DFT results

According to r²SCAN, polar orthorhombic (Pca21) ZrO2 with Nd on 6.25% of the cation sites and compensating vacancies on 1.56% of the O sites ((001) film at 0% biaxial strain, one quasi-random Zr30Nd2O63 cell) (remark: not checked against measurements) has a one third of the trace of the static dielectric tensor at fixed strain of 26.7, a κ along the surface normal of the film (static, fixed strain) of 29.6, a mean optical dielectric constant of 4.97, a clamped static relative permittivity along a (long axis) of 22.3, an ε22^S (static) of 28.1 and a low-frequency dielectric constant along [001], the polar axis, at constant strain of 29.6.

At the r²SCAN level, (Sr, W)-codoped t-ZrO2 (P42/nmc) with dopants on 6.25% and 6.25% of cation sites, respectively (fully relaxed, single Zr28Sr2W2O64 SQS) (remark: the same calculation in r2SCAN+rVV10 missed its lab check; the tetragonal cell is distorted, and is tetragonal only on average) shows a one third of the trace of the static dielectric tensor at fixed strain of 50.6, a lowest principal clamped static permittivity ε^S of 21.8, an intermediate principal static dielectric constant (strain-clamped) of 50.8 and a largest eigenvalue of the static dielectric tensor at fixed strain of 79.1.

At the HSE06 level, polar orthorhombic (Pca21) ZrO2 with La on 12.5% of the cation sites and W on 6.25% of the cation sites (stress-free, one quasi-random Zr26La4W2O64 cell) shows a one third of the trace of the static dielectric tensor at fixed strain of 30.8, a clamped static relative permittivity along a (long axis) of 22.8, an ε22^S (static) of 36.1 and a low-frequency dielectric constant along [001], the polar axis, at constant strain of 33.6.

At the GGA-PBEsol level, tetragonal (P42/nmc) HfO2 with Na on 6.25% of the cation sites and compensating vacancies on 4.69% of the O sites (stress-free, one quasi-random Hf30Na2O61 cell) (remark: the same calculation in r2SCAN+rVV10 missed its lab check; the tetragonal cell is distorted, and is tetragonal only on average) shows a one third of the trace of the static dielectric tensor at fixed strain of 27.3, a lowest principal clamped static permittivity ε^S of 23.8, an intermediate principal static dielectric constant (strain-clamped) of 25.0 and a largest eigenvalue of the static dielectric tensor at fixed strain of 33.0.

At the GGA-PBEsol level, perovskite-type BaZrO3 with 2 Ga on the Zr sublattice and 1 vacancy on the O sublattice per 8 formula units (energetically lowest arrangement found, zero-stress geometry, Amm2, pseudocubic a ≤ b ≤ c, monodomain at 0 K, strain-clamped) (remark: the same calculation in r2SCAN+rVV10 missed its lab check) shows a Tr(ε_static)/3 of 42.6, a static relative permittivity along the a axis of 38.3, a b-axis static k value of 38.3 and a static dielectric constant along c of 51.2.

According to LDA, rutile-type TiO2 with 1 Y and 1 P substituted on the Ti sublattice per 16-formula-unit cell (lowest-energy ordering found, stress-free lattice, symmetry P1, ideal rutile axes chosen so that a ≤ b, single domain, mechanically clamped response at 0 K) (remark: the same calculation in r2SCAN+rVV10 missed its lab check; the rutile cell can't hold a distortion that may lower it; the cell is polar, so this may be a frozen ferroelectric's response; undoped rutile TiO2 comes out much too soft) has a Tr(ε_static)/3 of 129, a static relative permittivity along the a axis of 113, a b-axis static k value of 118 and a static dielectric constant along c of 155.

At the HSE06 level, Ge-Sn co-doped m-ZrO2 (P21/c), 6.25 cat% Ge and 6.25 cat% Sn (fully relaxed, single Zr28Ge2Sn2O64 SQS) shows a one third of the trace of the static dielectric tensor at fixed strain of 19.2, a lowest principal clamped static permittivity ε^S of 16.1, an intermediate principal static dielectric constant (strain-clamped) of 19.4 and a largest eigenvalue of the static dielectric tensor at fixed strain of 22.0.

According to LDA, (La, Ta)-codoped t-Hf0.5Zr0.5O2 (P42/nmc) with dopants on 6.25% and 6.25% of cation sites, respectively (epitaxially strained to the (001) plane of the polar phase at +2% biaxial strain, in its own lowest-energy orientation, single Hf14Zr14La2Ta2O64 SQS) (remark: the same calculation in r2SCAN+rVV10 missed its lab check; the tetragonal cell is distorted, and is tetragonal only on average) has a one third of the trace of the static dielectric tensor at fixed strain of 19.9, an out-of-plane static permittivity at fixed strain, fourfold axis in plane of 22.3, a lowest principal clamped static permittivity ε^S of 14.7, an intermediate principal static dielectric constant (strain-clamped) of 21.0 and a largest eigenvalue of the static dielectric tensor at fixed strain of 24.1.

According to HSE06, HfO2:(Sc,Mo) in the polar Pca2₁ phase, on 12.5% and 6.25% of cation sites respectively (fully relaxed, single Hf26Sc4Mo2O64 SQS) has a one third of the trace of the static dielectric tensor at fixed strain of 22.9, a clamped static relative permittivity along a (long axis) of 18.6, an ε22^S (static) of 25.1 and a low-frequency dielectric constant along [001], the polar axis, at constant strain of 25.1.

According to LDA, (Ba, W)-codoped t-HfO2 (P42/nmc) with dopants on 3.12% and 3.12% of cation sites, respectively (fully relaxed, single Hf30BaWO64 SQS) (remark: the same calculation in r2SCAN+rVV10 missed its lab check; the tetragonal cell is distorted, and is tetragonal only on average) has a one third of the trace of the static dielectric tensor at fixed strain of 36.4, a lowest principal clamped static permittivity ε^S of 23.9, an intermediate principal static dielectric constant (strain-clamped) of 32.9 and a largest eigenvalue of the static dielectric tensor at fixed strain of 52.4.

At the LDA level, gadolinium-doped ZrO2, monoclinic P21/c polymorph, 12.5% cation-site substitution, 3.12% of O sites vacant as compensation (epitaxially strained to the (001) plane of the polar phase at +2% biaxial strain, in its own lowest-energy orientation, single Zr28Gd4O62 SQS) (remark: not checked against measurements) shows a one third of the trace of the static dielectric tensor at fixed strain of 19.3, a static out-of-plane κ at fixed strain, long and twofold axes in the film plane of 21.4, a mean optical dielectric constant of 5.12, a lowest principal clamped static permittivity ε^S of 16.8, an intermediate principal static dielectric constant (strain-clamped) of 19.6 and a largest eigenvalue of the static dielectric tensor at fixed strain of 21.5.

At the LDA level, Hf0.5Zr0.5O2 in the tetragonal P42/nmc phase with 3.12% anion-site C substitution and compensating vacancies on 3.12% of the O sites (fully relaxed, single Hf16Zr16C2O60 SQS) (remark: the same calculation in r2SCAN+rVV10 missed its lab check) shows a one third of the trace of the static dielectric tensor at fixed strain of 39.1, a lowest principal clamped static permittivity ε^S of 21.7, an intermediate principal static dielectric constant (strain-clamped) of 43.4 and a largest eigenvalue of the static dielectric tensor at fixed strain of 52.3.

At the GGA-PBEsol level, (Ba, Nb)-codoped t-HfO2 (P42/nmc) with dopants on 6.25% and 12.5% of cation sites, respectively (fully relaxed, single Hf26Nb4Ba2O64 SQS) (remark: the same calculation in r2SCAN+rVV10 missed its lab check; the tetragonal cell is distorted, and is tetragonal only on average; the cell is held, and may deform if free) shows a one third of the trace of the static dielectric tensor at fixed strain of 31.6, a lowest principal clamped static permittivity ε^S of 19.7, an intermediate principal static dielectric constant (strain-clamped) of 33.8 and a largest eigenvalue of the static dielectric tensor at fixed strain of 41.3.

At the r²SCAN level, polar orthorhombic (Pca21) Hf0.75Zr0.25O2 with Y on 12.5% of the cation sites and compensating vacancies on 3.12% of the O sites (fully relaxed, single Hf21Zr7Y4O62 SQS) shows a one third of the trace of the static dielectric tensor at fixed strain of 23.3, a clamped static relative permittivity along a (long axis) of 20.0, an ε22^S (static) of 23.7 and a low-frequency dielectric constant along [001], the polar axis, at constant strain of 26.1.

At the LDA level, m-HfO2 in P21/c with S replacing anions on 1.56% of anion sites (variable-cell relaxation to zero stress, Hf32O63S supercell) shows a one third of the trace of the static dielectric tensor at fixed strain of 18.1, a lowest principal clamped static permittivity ε^S of 14.8, an intermediate principal static dielectric constant (strain-clamped) of 18.7 and a largest eigenvalue of the static dielectric tensor at fixed strain of 20.9.

At the HSE06 level, Hf0.5Zr0.5O2:(Y,W) in the polar Pca2₁ phase, on 6.25% and 3.12% of cation sites respectively (fully relaxed, single Zr15Hf14Y2WO64 SQS) shows a one third of the trace of the static dielectric tensor at fixed strain of 23.7, a clamped static relative permittivity along a (long axis) of 20.3, an ε22^S (static) of 26.0 and a low-frequency dielectric constant along [001], the polar axis, at constant strain of 24.9.

At the HSE06 level, polar orthorhombic (Pca21) ZrO2 with Al on 6.25% of the cation sites and compensating vacancies on 1.56% of the O sites, with the dopants filling adjacent cation planes in turn, normal to the polar phase's c axis (stress-free, Zr30Al2O63 cell) shows a one third of the trace of the static dielectric tensor at fixed strain of 25.0, a clamped static relative permittivity along a (long axis) of 20.5, an ε22^S (static) of 26.5 and a low-frequency dielectric constant along [001], the polar axis, at constant strain of 28.0.

According to r²SCAN+rVV10, carbon-doped polar orthorhombic HfO2 (space group Pca2_1), C on 3.12% of anion sites, compensating V_O on 3.12% of O sites (variable-cell relaxation to zero stress, Hf32C2O60 supercell) has a one third of the trace of the static dielectric tensor at fixed strain of 22.5, a clamped static relative permittivity along a (long axis) of 19.6, an ε22^S (static) of 24.1 and a low-frequency dielectric constant along [001], the polar axis, at constant strain of 23.8.

At the LDA level, perovskite SrHfO3 containing 2 K-for-Sr substitution(s) and 1 O vacancy among 8 formula units (most favorable arrangement found, cell and ions relaxed, space group Pm, pseudo-cubic axes with a ≤ b ≤ c, monodomain fixed-strain response at 0 K) (remark: the same calculation in r2SCAN+rVV10 missed its lab check) shows a Tr(ε_static)/3 of 26.4, a static relative permittivity along the a axis of 27.5, a b-axis static k value of 26.0 and a static dielectric constant along c of 25.6.

At the HSE06 level, La,H-codoped t-ZrO2 (P42/nmc) with 3.12% La on the cation sublattice and 1.56% H on the anion sublattice (fully relaxed, single Zr31LaO63H SQS) (remark: the same calculation in r2SCAN+rVV10 missed its lab check; functionals disagree widely) shows a one third of the trace of the static dielectric tensor at fixed strain of 272.6, a lowest principal clamped static permittivity ε^S of 18.9, an intermediate principal static dielectric constant (strain-clamped) of 80.4 and a largest eigenvalue of the static dielectric tensor at fixed strain of 718.4.

At the GGA-PBEsol level, rocksalt CaO with 8 Ca replaced by Ba in a supercell of 16 formula units (one stress-free quasi-random supercell, space group: P1, pseudocubic axes: a ≤ b ≤ c, single domain, temperature: 0 K, strain: fixed) (remark: the same calculation in r2SCAN+rVV10 missed its lab check) shows a Tr(ε_static)/3 of 27.0, a static relative permittivity along the a axis of 27.1, a b-axis static k value of 32.9 and a static dielectric constant along c of 21.0.

According to r²SCAN+rVV10 with PBEsol's Born charges and ε∞, a (100) superlattice of anatase TiO2 and GeO2 (3 and 1 cation planes in turn, stress-free, space group Pmma, the ideal anatase cell's axes, single domain at 0 K and fixed strain) (remark: this method missed its lab check) has a Tr(ε_static)/3 of 30.7, a static dielectric constant along the stacking direction of 31.9, a static relative permittivity along the a axis of 31.9, a b-axis static k value of 39.6 and a static dielectric constant along c of 20.8.

According to GGA-PBEsol, the tetragonal P42/nmc phase of HfO2 with La (12.5% of cation sites) and Si (6.25% of cation sites), charge-balanced by vacancies on 3.12% of the O sublattice (fully relaxed, single Hf26La4Si2O62 SQS) (remark: the same calculation in r2SCAN+rVV10 missed its lab check; the tetragonal cell is distorted, and is tetragonal only on average) has a one third of the trace of the static dielectric tensor at fixed strain of 26.3, a lowest principal clamped static permittivity ε^S of 24.2, an intermediate principal static dielectric constant (strain-clamped) of 26.4 and a largest eigenvalue of the static dielectric tensor at fixed strain of 28.4.

At the HSE06 level, HfO2:(Sc,V) in the polar Pca2₁ phase, on 9.38% and 9.38% of cation sites respectively (fully relaxed, single Hf26Sc3V3O64 SQS) shows a one third of the trace of the static dielectric tensor at fixed strain of 26.7, a clamped static relative permittivity along a (long axis) of 23.2, an ε22^S (static) of 27.4 and a low-frequency dielectric constant along [001], the polar axis, at constant strain of 29.4.